Simulation summary

Zr$_2$Si$_3$Ge in Pm, monoclinic was studied in DFT-r2SCAN (remark: doubtful: it includes the strain energy of another functional's geometry), where its ΔE$_{mix}$ vs. Cmcm ZrGe$_2$ and Cmcm ZrSi$_2$ equals 4.227 meV atom⁻¹.
Zr$_4$Si$_5$Ge$_3$ in Cm, monoclinic was studied in DFT-r2SCAN (remark: doubtful: it includes the strain energy of another functional's geometry), where its ΔE$_{mix}$ vs. Cmcm ZrGe$_2$ and Cmcm ZrSi$_2$ equals 11.98 meV atom⁻¹.